{"formula": "a-HfO2 with a surface OH coverage of 6.7 per nm²", "case": "reaction O-H* + Hf(NMe2)4 → O-Hf(NMe2)3* + HNMe2 (Hf(NMe2)4 = tetrakis(dimethylamido)hafnium) at a full inhibitor layer of benzotriazole (bound by benzotriazole + OH* → C6H4N3* + H2O; 4.2 per nm²), A = 1.19 nm², P = 10 Pa", "xc": "transition-state theory on ωB97M-V//r2SCAN+rVV10", "remark": "not checked against measurements; a higher saddle may lie on the way; a surface atom is drawn up, over an unknown barrier; an unconfirmed saddle; one patch of a glass that a learned potential made; with estimated vibrations", "log10(k/s⁻¹) from the adsorbed state at 250 °C": -23.7}
{"formula": "clean TiN(100)", "case": "reaction Co(CO)3(NO) → Co(CO)3* + NO* at a full inhibitor layer of butanethiol (bound by BuSH → C4H9S* + ½ H2; 5.6 per nm²), A = 1.78 nm², P = 10 Pa", "xc": "transition-state theory on optB88-vdW//r2SCAN+rVV10", "remark": "not checked against measurements; from a constrained structure, not a true saddle; its electronic state is in doubt; other bonds change too; the inhibitors move aside, over an unknown barrier; the product can fall back, so it assumes a further step that takes 1 s; the reference layer relaxed to a lower form; the top is only an upper limit; the top may be a constrained point on the way into the layer; with estimated vibrations", "log10 of the site-normalised net rate (s⁻¹) at 150 °C, parallel reactions not considered": -40.1, "log10 of the site-normalised net rate (s⁻¹) at 250 °C, parallel reactions not considered": -35.4, "log10 of the site-normalised net rate (s⁻¹) at 350 °C, parallel reactions not considered": -32.2}